{"formula": "3C-gallium(III) phosphide", "case": "H_{i}–O_{P} pair, charge +1, spin 1/2, about Cs symmetry, nucleus: Ga with 1 H at 2.19 Å and 3 P at 2.33 to 2.34 Å, with the most spin", "xc": "PBEsol on HSE06 geometries", "remark": "this charge is never the stable one", "N↑ − N↓ in the atom's Voronoi cell [electrons]": 0.238}
{"formula": "4H-SiC(11-20) with all other surface sites terminated by H", "case": "reaction Si2H6(g) → SiH3* + SiH3* (dissociative adsorption; SiH3 goes to the Si atom and SiH3 to the C atom) at two bonded surface atoms (bare Si and bare C), computational cell spanning 1.07 nm^2", "xc": "r2SCAN+rVV10", "remark": "its k-points omit Γ, so the gap may be too wide", "E_HOMO − E_vac of the slab before the reaction step [eV]": -5.05, "energy of the slab's lowest unoccupied state relative to the vacuum level before reaction [eV]": -3.04, "ε_HOMO of the product slab relative to the vacuum level after removal of any volatile product [eV]": -5.85, "lowest unoccupied eigenvalue of the final-state slab (E_vac = 0, any gas-phase product removed) [eV]": -1.95}
{"formula": "baddeleyite-type hafnia", "case": "N_{i}–Ti_{Hf} pair, total magnetic moment 0 μB for q = -1 and 1 μB for q = -2, metastable configuration at q = -1", "xc": "HISS", "remark": "one charge is never the lowest (negative U); such values missed their lab check", "vertical emission energy for radiative electron capture at charge state -1 [eV]": 1.30, "vertical optical ionization energy, electron to the conduction band, initial charge state -2 [eV]": 3.36}
{"formula": "gaseous Pd(NH2)(hfac)", "case": "name: amido(hexafluoroacetylacetonato)palladium", "xc": "B2GP-PLYP-D3(BJ)//ωB97X-D3(BJ)", "remark": "not checked against measurements; spin-contaminated", "vertical IP [eV]": 9.43}
{"formula": "grain boundary diffusion of Ca along the Σ5 (310)[001] symmetric tilt grain boundary in fcc Rh", "xc": "DFT-PBEsol", "remark": "the same calculation in r2SCAN missed its lab check", "Arrhenius activation energy for diffusion along [001], including any point-defect formation term [eV]": 3.02, "Arrhenius activation energy for diffusion along [1-30], including any point-defect formation term [eV]": 3.39, "minimum activation energy over directions, referenced to bulk diffusion [eV]": -0.49, "ΔQ + E_seg for the direction of lowest activation energy, with ΔQ = Qgb − Q_bulk [eV]": -2.29}
{"formula": "gaseous SnMe(CF3)", "case": "name: methyl(trifluoromethyl)tin", "xc": "binary-encounter-Bethe (BEB) theory on G0W0 levels//ωB97X-D3(BJ)", "remark": "not checked against measurements", "electron-impact total ionization cross section (TICS) at 10 eV [Å²]": 0.177, "electron-impact total ionization cross section (TICS) at 12 eV [Å²]": 0.699, "electron-impact total ionization cross section (TICS) at 15 eV [Å²]": 1.55, "electron-impact total ionization cross section (TICS) at 20 eV [Å²]": 3.84, "electron-impact total ionization cross section (TICS) at 30 eV [Å²]": 7.57, "electron-impact total ionization cross section (TICS) at 50 eV [Å²]": 10.9}
{"formula": "O segregated to the coincidence interface between Mo(110) and N-terminated wurtzite AlN(000-1)", "case": "areal solute density 1/0.84 nm⁻², commensurate 6:5 surface cells, θ = 19.5°, ε(AlN) = 1.4%, -0.6%", "xc": "DFT-r2SCAN", "remark": "not checked against measurements; an idealized interface, with no sites tried inside the AlN; a lower, rearranged form isn't counted", "E_seg at the most stable segregation site, relative to an interstitial site in bulk Mo (negative if bound) [eV]": -2.49}
{"formula": "adsorbate-free Al(111)", "case": "surface Al atom (bonded to 8 Al, and to Co of the adsorbate; 0.1 Å below the adsorbate-free surface's top heavy atom; one of 2 alike) beside the adsorbed product of the step Co(C5H5)(CO)* → Co(C5H5)* + CO* (earlier: CoCp(CO)2 dissociates at its bond to CO), θ = 0.91 nm⁻²", "xc": "PBEsol ΔSCF on r2SCAN+rVV10 geometries", "remark": "its lab check passed, but had no case like this; the product may have lower forms", "Al 2p3/2 core-level binding energy (CLBE, Fermi-level reference, aligned to one measured peak) [eV]": 72.37, "Al 2p3/2 chemical shift referenced to the substrate's own Al 2p3/2 line [eV]": -0.28}